First-principles data

r2SCAN+rVV10 gives an N atom (in C8H27HfN4; bonded to 2 C and Hf) of reacted Hf(NMe2)4 (turned into C8H27HfN4 (with H3 from the slab, on O)) on (111)-oriented TiN with O on every N site of the next growth layer and H attached to one of every three such O atoms (adsorption density 0.62 nm⁻²) (remark: an idealized termination; other products may be lower) a N-C bond length (min) of 1.44 Å, a longest N–C bond length of 1.45 Å, a d(N–Hf) of 2.08 Å and a height above the topmost non-hydrogen atom of the adsorbate-free surface of 4.3 Å.